Simulation summary

* 4H-carborundum (No. 186), C–H defect pair (C(Si)–H(i)), 4H polytype, charge 0, spin 1/2, on the hexagonal site of Si, about Cs symmetry, nucleus: H with 1 C at 1.09 Å, part of the defect, 1.65 Å from the atom with the most spin: PBEsol on HSE06 geometries isotropic hyperfine constant a of the ¹H nucleus -11.7 MHz, axial component b of the ¹H hyperfine tensor (with A∥ = a + 2b) 18.9 MHz, atomic spin population (Voronoi partitioning) 0.050 electrons
* wurtzite aluminium nitride, H–H defect pair (H(i)–H(i)), charge -1, spin 1/2, about C3v symmetry, nucleus: H with 3 Al at 2.00 to 2.01 Å, 3 N at 2.14 Å and 1 H at 2.22 Å, part of the defect and with the most spin: DD-PBE0 on HSE06 geometries (remark: this charge is never the stable one) isotropic hyperfine constant a of the ¹H nucleus 1088 MHz, axial component b of the ¹H hyperfine tensor (with A∥ = a + 2b) 1.49 MHz, atomic spin population (Voronoi partitioning) 0.511 electrons
* zinc-blende SiGe (No. 216), H–O defect pair (H(i)–O(i)), an ordered alloy, charge 0, spin 1/2, about Cs symmetry, nucleus: H with 1 Si at 1.52 Å, part of the defect, 4.59 Å from the atom with the most spin: PBEsol on HSE06 geometries (remark: this charge is never the stable one) isotropic hyperfine constant a of the ¹H nucleus -0.75 MHz, axial component b of the ¹H hyperfine tensor (with A∥ = a + 2b) 0.38 MHz, atomic spin population (Voronoi partitioning) 0.005 electrons
* Si2N2O (Cmc21), Al on Si's site next to interstitial H, charge +1, spin 1/2, about C1 symmetry, nucleus: H with 1 N at 1.03 Å, part of the defect, 3.11 Å from the atom with the most spin: r2SCAN on HSE06 geometries isotropic hyperfine constant a of the ¹H nucleus -0.40 MHz, axial component b of the ¹H hyperfine tensor (with A∥ = a + 2b) 1.38 MHz, atomic spin population (Voronoi partitioning) 0.000 electrons
* monoclinic hafnium(IV) oxide, vacancy–H defect pair (V(O)–H(i)), charge -2, spin 1/2, on the O site with 4 Hf at a mean 2.20 Å, about C1 symmetry, nucleus: H with 3 Hf at 1.96 to 2.49 Å and 1 O at 2.21 Å, part of the defect, 3.56 Å from the atom with the most spin: PBEsol on HSE06 geometries isotropic hyperfine constant a of the ¹H nucleus 0.90 MHz, axial component b of the ¹H hyperfine tensor (with A∥ = a + 2b) 1.86 MHz, atomic spin population (Voronoi partitioning) 0.014 electrons
* alpha-aluminum(III) oxide, N–H defect pair (N(O)–H(i)), charge -1, spin 1/2, about C1 symmetry, nucleus: H with 2 Al at 1.93 to 1.96 Å and 6 O at 2.02 to 2.04 Å, part of the defect and with the most spin: PBEsol on HSE06 geometries (remark: this charge is never the stable one) isotropic hyperfine constant a of the ¹H nucleus 1276 MHz, axial component b of the ¹H hyperfine tensor (with A∥ = a + 2b) 8.11 MHz, atomic spin population (Voronoi partitioning) 0.613 electrons
* α-quartz germanium(IV) oxide, H interstitial (H(i)), charge 0, spin 1/2, about C1 symmetry, nucleus: H with 1 O at 0.98 Å, part of the defect, 2.82 Å from the atom with the most spin: hybrid DFT (HSE06) (remark: this charge is never the stable one) isotropic hyperfine constant a of the ¹H nucleus 20.5 MHz, axial component b of the ¹H hyperfine tensor (with A∥ = a + 2b) 5.01 MHz, atomic spin population (Voronoi partitioning) 0.017 electrons, s-projected spin magnetization within the atom's PAW sphere 0.005 electrons, atomic p spin population ρp (PAW sphere) 0.001 electrons
* wurtzite ZnO (P63mc), N on O's site next to interstitial H, charge +1, spin 1/2, about Cs symmetry, nucleus: H with 1 N at 1.03 Å, part of the defect, 1.03 Å from the atom with the most spin: r2SCAN on HSE06 geometries isotropic hyperfine constant a of the ¹H nucleus -41.8 MHz, axial component b of the ¹H hyperfine tensor (with A∥ = a + 2b) 21.8 MHz, atomic spin population (Voronoi partitioning) 0.038 electrons
* beta-trisilicon tetranitride, Mg–H defect pair (Mg(Si)–H(i)), charge 0, spin 1/2, about Cs symmetry, nucleus: H with 1 N at 1.03 Å and 1 Mg at 2.12 Å, part of the defect, 3.75 Å from the atom with the most spin: r2SCAN on HSE06 geometries isotropic hyperfine constant a of the ¹H nucleus -0.03 MHz, axial component b of the ¹H hyperfine tensor (with A∥ = a + 2b) 1.01 MHz, atomic spin population (Voronoi partitioning) 0.000 electrons
* α-quartz silicon(IV) oxide (No. 154), C–H defect pair (C(O)–H(i)), charge 0, spin 1/2, about C1 symmetry, nucleus: H with 1 C at 1.08 Å, part of the defect, 1.08 Å from the atom with the most spin: r2SCAN on HSE06 geometries isotropic hyperfine constant a of the ¹H nucleus -57.6 MHz, axial component b of the ¹H hyperfine tensor (with A∥ = a + 2b) -18.4 MHz, atomic spin population (Voronoi partitioning) 0.064 electrons
* monoclinic ZrO2 (P21/c), interstitial H next to interstitial H, charge +1, spin 1/2, about C1 symmetry, nucleus: H with 1 O at 0.98 Å and 1 Zr at 2.39 Å, part of the defect, 3.12 Å from the atom with the most spin: DD-PBE0 on HSE06 geometries (remark: this charge is never the stable one) isotropic hyperfine constant a of the ¹H nucleus 0.47 MHz, axial component b of the ¹H hyperfine tensor (with A∥ = a + 2b) 1.31 MHz, atomic spin population (Voronoi partitioning) 0.004 electrons
* diamond cubic Si (Fd-3m), Ag on Si's site next to interstitial H, charge +1, spin 1/2, about C1 symmetry, nucleus: H with 1 Si at 1.55 Å and 1 Ag at 1.77 Å, part of the defect, 2.97 Å from the atom with the most spin: DD-PBE0 on HSE06 geometries isotropic hyperfine constant a of the ¹H nucleus -7.10 MHz, axial component b of the ¹H hyperfine tensor (with A∥ = a + 2b) 2.45 MHz, atomic spin population (Voronoi partitioning) 0.025 electrons
* rutile (titanium(IV) oxide), H–H defect pair (H(i)–H(i)), charge +1, spin 1/2, about C1 symmetry, nucleus: H with 1 O at 0.98 Å, part of the defect, 6.18 Å from the atom with the most spin: DD-PBE0 on HSE06 geometries (remark: this charge is never the stable one) isotropic hyperfine constant a of the ¹H nucleus 0.00 MHz, axial component b of the ¹H hyperfine tensor (with A∥ = a + 2b) 0.27 MHz, atomic spin population (Voronoi partitioning) 0.000 electrons
* cassiterite (tin(IV) oxide), vacancy–H defect pair (V(Sn)–H(i)), charge -2, spin 1/2, about C1 symmetry, nucleus: H with 1 O at 0.98 Å, part of the defect, 3.44 Å from the atom with the most spin: DD-PBE0 on HSE06 geometries isotropic hyperfine constant a of the ¹H nucleus 0.01 MHz, axial component b of the ¹H hyperfine tensor (with A∥ = a + 2b) 1.85 MHz, atomic spin population (Voronoi partitioning) 0.000 electrons
* h-boron nitride, vacancy–H defect pair (V(B)–H(i)), at the measured lattice, charge 0, spin 1, about C2v symmetry, nucleus: H with 1 N at 1.02 Å, part of the defect, 1.96 Å from the atom with the most spin: PBEsol on HSE06 geometries isotropic hyperfine constant a of the ¹H nucleus 3.03 MHz, axial component b of the ¹H hyperfine tensor (with A∥ = a + 2b) 9.55 MHz, atomic spin population (Voronoi partitioning) 0.091 electrons
* bixbyite diindium trioxide (No. 206), H–O defect pair (H(i)–O(i)), charge 0, spin 1/2, about C1 symmetry, nucleus: H with 1 O at 0.98 Å, part of the defect, 3.44 Å from the atom with the most spin: DD-PBE0 on HSE06 geometries (remark: this charge is never the stable one) isotropic hyperfine constant a of the ¹H nucleus 0.74 MHz, axial component b of the ¹H hyperfine tensor (with A∥ = a + 2b) 1.74 MHz, atomic spin population (Voronoi partitioning) 0.001 electrons